[PBEsol+DMFT] Al3 Rh1 (space group P63/mmc): long-time d-shell moment in the paramagnet (maximum over sites) = 0.017 μ_B, max. instantaneous d moment = 1.108 μ_B, quasiparticle mass enhancement factor m*/mb = 1.016
[DFT (r2SCAN)] Ba2 Ir2 O3 S1 (space group Pm): E_form = -1.57 eV/atom
[DFT-PBEsol] NiCu5 (space group P-3m1), (10-10) surface, 8.7 Å film: magnetic moment per atom = 0.00 μB per atom
[DFT-PBEsol] ordered Rb0.2Na0.8I (space group C2/m), neutral antisite I on the Na sublattice (site 1 of 2), 30-atom cell: calculated widest band gap in the vicinity of the Fermi level = 1.680 eV, calculated HOMO-LUMO gap = 1.542 eV
[DFT (LDA)] As1 Bi1 S3 (space group Pnma) (remark: doubtful): hole effective mass (harmonic mean over directions) = 0.399 m_0
[DFT-PBEsol] perovskite zinc metagermanate (space group Pnma): cell volume per atom = 9.3 A^3/atom
[PET-OMAD-S (machine-learned potential)] PtAg5 (space group P-62m), (10-10) surface, 4.3 Å film: surface energy σ = 1.22 J/m2
[hybrid DFT (HSE06)] K1 Li1 O1 (space group Cmce), (1 1 0) face, 12.8 Å film: ionization potential = 3.36 eV
[DFT (r2SCAN)] Co1 Mn1 Sn1 Ti1 (space group F-43m), neutral antisite Mn on the Ti sublattice, 32-atom cell (remark: doubtful: the moment doesn't fit the electron count, so bands are partly filled on this k-mesh): total spin magnetic moment of the cell = 32.73 μ_B, maximum local spin moment = 3.679 μ_B
[DFT (LDA)] Ir1 Pt1 Sr6 (space group P-31c), neutral antisite Pt on the Ir sublattice, 32-atom cell, from the pure elements (remark: doubtful: it includes the strain energy of another functional's geometry): defect formation enthalpy ΔHf = -1.64 eV
[MS0] CaAl2SiO6 (space group Cc), Cd substituting for Al (4-fold site), 1 in 8: total spin magnetic moment of the cell = 0.999 μ_B, maximum local spin moment = 0.583 μ_B
[HISS] Ir3 Ru1 (space group P4/mmm), (1 1 0) face, 3.8 Å film: calculated band gap = 0.00 eV
[hybrid DFT (HSE06)] Co1 In1 Rh1 Sc1 (space group F-43m), (1 1 0) face, 11.0 Å film (remark: doubtful): density of electronic states g(E) within roughly 0.2 eV on either side of the Fermi level = 0.404 states/eV per atom
[DFT (r2SCAN)] Ce1 Ge2 Ni2 (space group I4/mmm): density of electronic states g(E) within roughly 0.4 eV on either side of the Fermi level = 1.786 states/eV per atom, spin polarization near EF = 33.26 %, maximum local spin moment = 0.332 μ_B
[DFT-PBEsol] Cu2 In5 Sr1 (space group C2/m), (0 0 1) face, 12.1 Å film: surface energy σ = 0.75 J/m2
[rVV10] As1 Sb1 Te3 (space group C2/m): cell volume per atom = 32.7 A^3/atom
[DD-RSH-CAM] Ag1 Ba1 Na1 S4 Sn1 (space group I-4), As substituting for S, 6.25% As (remark: doubtful): calculated widest band gap in the vicinity of the Fermi level = 1.536 eV
[DFT (r2SCAN)] Pt1 V4 (space group R-3m), (10-11) face, 7.0 Å film: ⟨dNN⟩ = 2.334 angstrom, extent of the slab's atomic coordinates along the surface normal = 5.875 angstrom, minimum nearest-neighbour distance = 2.287 angstrom
[DFT-PBEsol] Sr3Ti2SnO9 (space group P-3m1), neutral Sn-on-Ti antisite, 30-atom cell: avg. 1NN radial relaxation around the defect (+ outward, − inward) = 0.064 angstrom, maximum atomic displacement in the host lattice = 0.072 angstrom
[DFT (r2SCAN)] Al1 Pt2 Ti1, (110) slab, about 8 Å thick, with Ga for the outermost Al: magnetic moment per atom = 0.21 μB per atom
[DFT-PBEsol] Ca2 Sr1 Zn2 (space group P4/mbm), Cd substituting for Zn, 1 in 12: substitution energy = -0.23 eV
[DFT (r2SCAN)] Ag3 Na1 Se4 Zr1 (space group P-43m), neutral antisite Se on the Ag sublattice, 36-atom cell: total spin magnetic moment of the cell = 0.999 μ_B, maximum local spin moment = 0.220 μ_B
[HSE12s] TaIr4Al5 (space group P4/mmm), Hf substituting for Ta, 1 in 4: density of electronic states g(E) within roughly 0.4 eV on either side of the Fermi level = 0.169 states/eV per atom
[DFT (LDA)] YSO (space group Cmce): effective mass of electrons = 0.50 m_0